CuLiCs2Cl6 (No. 139) / r²SCAN+rVV10 / Cu–Cl nearest-neighbor distance 2.19 Å / Li–Cl nearest-neighbor distance 2.26 Å / Cs–Cl nearest-neighbor distance 3.54 Å
ScRh2PdB (P4/mmm) / r2SCAN / absorption cross section per unit volume of a small sphere in water from 400 to 700 nm 11 μm²/μm³ / absorption cross section per unit volume of a small sphere in water from 700 to 1350 nm 2.4 μm²/μm³